First-principles data

| Formula | Symmetry | System | Method | Remark | Result |
|---|---|---|---|---|---|
| tantalum carbide (TaC) | Fm$\bar{3}$m, #225 | interstitial S diffusion, ground state S on a C site with the C atom pushed out, 1 bar each of H$_{2}$S and H$_{2}$, dilute limit, no compound formation | RPBE + harmonic transition-state theory on rescaled r2SCAN geometries and vibrations | not checked against measurements; the small cell strains the interstitial, raising its energy; the small cell strains the saddle, raising its energy | log10 permeability in atoms/(m·s) at 100 °C -116.7; log10 permeability in atoms/(m·s) at 400 °C -56.0; log10 permeability in atoms/(m·s) at 800 °C -27.7 |
| indium phosphide (InP) | - | Cd incorporated on the In sublattice adjacent to a P-on-In antisite defect, charge state +1, Cs symmetry | DFT-r2SCAN | further local modes may be missing | average distance between the defect P atom and 4 neighboring P atoms (64-site supercell, single k-point) 2.260 angstrom; net spin magnetic moment 0 Bohr magnetons |
| a-InZnO (In:Zn = 1:5) | - | O atom (neighbours Zn at 1.91 Å (which has 4 O), Zn at 1.94 Å (4 O), Zn at 2.00 Å (4 O), Zn at 2.01 Å (3 O); 2.55 Å from the defect) at interstitial H (charge -1; as H on metal; nearest metals Zn at 1.7 Å, Zn at 1.8 Å, Zn at 2.2 Å, Zn at 2.7 Å and Zn at 2.7 Å) | LAK ΔSCF on r2SCAN geometries | not checked against measurements; a learned potential made the glass; usually not the lowest form at this charge; without the cell's charged background, about 0.2 eV higher per unit of positive charge | O 1s core-level shift (CLS) from the mean O binding energy in the pristine film 0.10 eV |
| clean Si$_{0.25}$Ge$_{0.75}$(001)-2×1 slab | - | band of the twist of SiH2 bonded to C and Si (mixed with the bend of SiH bonded to two Ge and Si; rock of CH3 bonded to Si; one mode per cell) at the reacting site after the step SiH3CH3(g) → SiH2CH3* + H* (at the two atoms of one dimer (bare Si and bare Si)), 2.5 nm² surface cell | rev-vdW-DF2 | not checked against measurements; the product may have lower forms | I$_{IR}$ per cell (E ⊥ surface) 0.1 km/mol |
| CO on the fluorinated (111) surface of bixbyite Y$_{2}$O$_{3}$ carrying 9.3 F atoms per nm² | - | 0.52 intact molecules per nm² | r2SCAN+rVV10 | one of several forms of this termination | shortest C-Y bond length between adsorbate and surface 2.75 angstrom; largest change in d(C–O) from the free to the adsorbed molecule -0.004 angstrom |
| β-Si$_{3}$N$_{4}$(0001) terminated with 6.0 NH$_{2}$ and 6.0 NH groups per nm² | - | reaction N-H* + Sn(tBu)(NMe2)3 → N-Sn(tBu)(NMe2)2* + HNMe2 (first ligand exchange), cell area 1.50 nm² | r2SCAN+rVV10 | - | highest occupied level of the slab relative to the vacuum level before the reaction -4.24 eV; vacuum-aligned lowest empty level of the slab before the surface reaction -0.54 eV; outward dipole moment of the cell at the transition state relative to the unreacted surface -0.08 e Å |
| hydrolysis of the Si-Si bond in Si(OH)$_{3}$-SiF$_{3}$ (a cluster model of silicon) in aqueous solution | - | extra explicit H2O: 3, medium: pure water, mechanism: associative | r2SCAN-D4/SMD//B3LYP-D4 | this method missed its lab check | Gibbs free energy barrier at 25 °C (largest rise from the reactants or any preceding minimum) 60.6 kJ mol⁻¹; log₁₀(k$_{TST}$/s⁻¹) per bond (pure H₂O, 25 °C) 2.2 |
| H-covered Ge(100)-p(2×1) with all dimers doubly occupied (one H per dimer Ge) | - | O atom (in HO3; bonded to H and O) of reacted O3 (turned into HO3 (with H from the slab, on Ge)), surface coverage 0.78 nm⁻² | r2SCAN on r2SCAN+rVV10 geometries | other products may be lower | initial-state Bader charge of O (no core hole) -0.60 e |
| the gas-phase protolysis Rh(OH)2Cl + H2O → Rh(OH)3 + HCl | - | - | transition-state theory with Eckart tunneling on PW6B95-D3(BJ)//ωB97X-D3(BJ) | the same calculation in ωB97M-V missed its lab check on rates | log10 k at 100 °C (high-pressure limit, k in cm³ molecule⁻¹ s⁻¹) -21.7; log10 k at 200 °C (high-pressure limit, k in cm³ molecule⁻¹ s⁻¹) -19.9; log10 k at 300 °C (high-pressure limit, k in cm³ molecule⁻¹ s⁻¹) -18.7; log10 k at 400 °C (high-pressure limit, k in cm³ molecule⁻¹ s⁻¹) -17.8 |
| a-InZnO (In:Zn = 2:1) | - | O atom (bonded to 3 In; 2.59 Å from the defect) at an O vacancy holding two H (charge 0; as two H on metals; the missing O was bonded to 4 In; nearest metals In at 1.7 Å, In at 2.4 Å, In at 2.4 Å, In at 2.8 Å and Zn at 3.7 Å) | DFT-r2SCAN | such values missed their lab check; a learned potential made the glass; includes a lasting rearrangement of the glass | C_Q (e²qQ/h) of ¹⁷O 4.38 MHz; quadrupole asymmetry parameter η 0.14 |
| Si0.5Ge0.5(100)-(2×1), with one H on each dimer atom, then modified (added HF: 4.9 per nm²) | - | recoil ejection of H from the surface, kick along the outward normal to the H atom, which has 1 H-Ge bond to the surface and lies 0.91 Å below the highest atom, 1.22 nm² cell at 0 K | PBEsol on r2SCAN geometries | not checked against measurements | neutral H removal energy at frozen geometry 3.45 eV |
| Ru-doped Σ9 (114)[1$\bar{1}$0] symmetric tilt grain boundary in bcc W | - | taking the place of tungsten atoms, 1.17 solute atoms per square nanometre | PBEsol + Landauer transport | the same calculation in r2SCAN missed its lab check on pure metals' clean boundaries; may not be converged | additional specific resistance due to the solute 0.050 fΩ m²; resistance-area product 1.27 fΩ m²; mean electron reflectance 54.8 %; Landauer–Büttiker conductance per unit area 0.4308 ×10¹⁵ S/m² |
| reaction Zr(N(CH3)2)3(Cp)* + H* → Zr(N(CH3)2)3* + CpH* on Si-terminated ZrSi2(021) (axes c < a < b) | - | - | r2SCAN+rVV10//rev-vdW-DF2 | this method puts whole depositions too far uphill | reaction energy at infinite separation of the adsorbed species -0.66 eV |
| oxygen adatom on Al-terminated RuAl(100) bearing 13.0 preadsorbed oxygen atoms per square nanometre | - | supercell area of 1.07 nm² | rev-vdW-DF2 | this method missed its lab check on clean surfaces; the surface itself rearranges; the layer rearranges into a lower form than its reference; may include a further rebuilding of the surface | energy of formation from H$_{2}$O(g) and H$_{2}$(g) -0.93 eV; adsorption energy relative to that on the clean surface (positive = destabilized) 0.18 eV |
| single Cl adatom on bare CoSi2(111), ending in a Si-Co-Si trilayer | - | - | transition-state theory on rev-vdW-DF2 with r2SCAN+rVV10's prefactor | the same calculation in r2SCAN+rVV10 missed its lab check on barriers; only a scale, as the barrier is under 3 kT | adatom hop rate per path along the easy diffusion direction at 400 °C 3e+11 s⁻¹ |
| diffusion of the Al vacancy along the coincidence interface of Al-terminated θ-CuAl2(001) with Ta-terminated WC-type TaN(0001) | - | surface cell ratio 3:15, misorientation 15°, ε1 = 0.1% and ε2 = -3.7% in TaN | RPBE | the same calculation in r2SCAN missed its lab check; an idealized interface | defect segregation energy with respect to bulk CuAl$_{2}$ (negative = bound) -0.79 eV |
| amorphous Ga-Zn oxide (Ga:Zn = 5:1) | - | Zn atom (bonded to 5 O; 2.77 Å from the defect) at an O vacancy (charge +2; the missing O was bonded to 2 Ga and 2 Zn; nearest metals Ga at 2.2 Å, Ga at 2.4 Å, Zn at 2.5 Å, Zn at 2.8 Å and Ga at 3.4 Å) | DFT-r2SCAN | not checked against measurements; a learned potential made the glass; without the cell's charged background, about 0.2 eV higher per unit of positive charge; with the core hole its sign may differ | initial-state ΔBE(Zn 1s) vs. the Zn mean in the defect-free film -0.02 eV; initial-state Zn 1s core-level binding energy shift relative to the same atom in the defect-free structure 0.00 eV |
| (Ti, Li)-codoped rock-salt MgO (1 Ti and 2 Li replacing Mg, 16 formula units) | - | minimum-energy arrangement found, unstressed, SG I4/mmm, axes of the pseudocubic cell labeled a ≤ b ≤ c, single domain, T = 0 K, fixed strain | DFT-PBEsol | the same calculation in r2SCAN+rVV10 missed its lab check; r2SCAN+rVV10 misses the rise in permittivity seen in real (Be,Mg)O films | mean static dielectric constant ε$_{0}$ 13.7; zero-frequency relative permittivity along a 13.6; static dielectric constant along b 13.7; static relative permittivity along the c axis 13.7 |
| TiCpCl3 adsorbed on Al-terminated γ-TiAl(110) precovered with 5.8 C2H5 per nm² | - | supercell area of 1.37 nm² | optB88-vdW//rev-vdW-DF2 | the same calculation in rev-vdW-DF2 missed its lab check on clean surfaces; the surface itself rearranges; may include a further rebuilding of the surface | adsorption energy E$_{ads}$ (negative = bound) -0.78 eV |
| titanium monosilicide (TiSi) | Pnma, #62 | Mn diffusing by the vacancy mechanism, Ti-site substitution plus Ti vacancy, b < c < a cell convention, element-rich limits at the elemental phases or spontaneous vacancy onset, ignoring other compounds | optB86b-vdW on r2SCAN geometries | the same calculation in r2SCAN missed its lab check; diffusion in real samples may be far faster | diffusion activation energy at the equilibrium vacancy concentration under Ti-rich conditions 6.10 eV; diffusion activation energy at the equilibrium vacancy concentration under Si-rich conditions 4.56 eV |
| ligand redistribution MoBr$_{4}$(g) + SiCl$_{4}$(g) → MoBr$_{3}$Cl(g) + SiBrCl$_{3}$(g) | - | - | r2SCAN-D4//ωB97X-D3(BJ) | not checked against measurements; a lower saddle may exist | activation enthalpy at 298 K relative to the separated reactants on the triplet surface 111.7 kJ mol⁻¹ |
| monoclinic hafnium oxide | - | C incorporated on the O sublattice adjacent to interstitial Li, charge 0, spin 1/2, on the O site with 4 Hf at a mean 2.20 Å, about C1 symmetry, nucleus: O with 4 Hf at 2.12 to 2.28 Å, 2.72 Å from the atom with the most spin | r2SCAN on HSE06 geometries | - | ¹⁷O quadrupole coupling constant 0.72 MHz; Voronoi atomic spin population ρ 0.026 electrons |
| Si(100)-(2×1) slab with one OH at the same end of every dimer in a row and one H at the opposite end | - | C atom (in C4H12NSi; bonded to 3 H and C; one of 2 alike) of the adsorbed product of the step O-H* + SiH2(NEt2)2 → O-SiH2(NEt2)* + HNEt2, surface coverage 0.85 nm⁻² | r2SCAN ΔSCF on r2SCAN+rVV10 geometries | its lab check passed, but had no case like this; the surface is metastable, as it has a lower form; the product may have lower forms | C 1s core-level binding energy (CLBE, from the surface's pre-adsorption vacuum level, aligned to one measured peak) 289.72 eV |
| SiO2 on Si(001) | - | added C atom (bonded to 3 H at 1.08 to 1.09 Å and 1 Si at 1.86 Å; 0.7 Å into the amorphous SiO2 from the interface) at a Si dangling bond (backed by three Si, a model of the Pb1 centre) with added CH3 (charge 0; 0.5 Å into the amorphous SiO2 from the interface) in a stack | r2SCAN ΔSCF on HSE06 geometries | atoms' shifts narrowly missed their lab check; one small model of the interface | C 1s peak position in binding energy (zero at the Si VBM, one-point experimental calibration) 283.31 eV |